DFT results

HSE06 ΔSCF on r2SCAN+rVV10 geometries predicts that a C atom (in C12H33HfN4; bonded to 3 H and N; C-N 1.46 Å; one of 3 alike) of reacted Hf(NEtMe)4 (turned into C12H33HfN4 (with H from the slab, on Hf and O)) on hydroxylated monoclinic HfO2(-111), with 2.3 terminal OH, 2.3 bridging OH and 2.3 H2O per nm² (coverage 0.76 per nm²) (remark: its lab check passed, but had no case like this; other products may be lower) has a binding energy Eb of the carbon 1s level with respect to the vacuum level of the surface without adsorbates (calibrated to one measured line) of 290.20 eV. rev-vdW-DF2 predicts that the band of the Si-O stretch of O bonded to Ru and Si (mixed with the Si-O stretch of OH bonded to Si; one mode per cell) at the reacting site after the step O-Ru(C5H5)* + HCOOH → O-Ru(O2CH)* + CpH (earlier: RuCp2 binds at O-H and loses Cp as CpH) on OH-terminated α-cristobalite SiO2(101) with 4.9 single Si-OH groups per nm² (1.6 nm² cell) (remark: such values missed their lab check in r2SCAN+rVV10; the product may have lower forms) has a harmonic vibrational frequency of 915 cm^-1.